Calculated properties

* decomposition of surface-bound CH₂C(O)NC to surface-bound CHC(O)NC and hydrogen adatom on Ru(101̄5): optB88-vdW//rev-vdW-DF2 (remark: not checked against measurements) ΔrE for separately adsorbed species 0.34 eV
* cubic boron monoarsenide [F4̄3m], antisite As on the B sublattice (As_B), lowest-energy configuration for each charge state: r²SCAN (remark: not checked against measurements) one third of the trace of the isotropic elastic dipole tensor, Tr(P)/3, in the +1 charge state with the Fermi energy at the valence-band edge (positive if the defect expands the lattice) 15.9 eV